Calculated properties

The (100) surface plane of FePd2Ni5 (I4/mmm, no. 139) (3.6 Å thick film) was studied in HSE12s, where its net magnetization equals 1.10 μ_B/atom.
N replacing O in CdCoC2O6 (R-3, no. 148) (1 of 24 replaced) was studied in r2SCAN meta-GGA, where its computed maximum bandgap in the neighbourhood of the Fermi energy equals 0.819 eV and its computed E_LUMO − E_HOMO equals 0.669 eV.